At the GGA-PBEsol level, the band of the O-H stretch of OH bonded to Si (one mode per cell) at the reacting site after the step O-H* + (O)2Hf(C5H5)(NMe2)* → (O)3Hf(C5H5)* + HNMe2 (earlier: HfCp(NMe2)3 binds at O-H and loses NMe2 as HNMe2, then the grafted group loses NMe2 as HNMe2 to another O-H) on a-SiO2 (4.1 OH/nm²) (1.5 nm² cell) (remark: not checked against measurements; one small patch, and a learned potential made the glass; the product may have lower forms; rough, from few k-points) shows an absolute IR intensity A per cell (E ∥ surface, both directions summed) of 180 km/mol.